DFT results

compound & case & theory & remark & r(I–Si) within the adsorbate [Å] & d$_{max}$(Si-H) within the adsorbate [Å] \\
\hline
SiH$_{2}$I$_{2}$(ads) on (Ni,Si)-terminated NiSi(111) with Cl preadsorbed at 6.9 nm⁻² & 1.16 nm² cell & rev-vdW-DF2 & it may split as it lands & 2.46 & 1.49 \\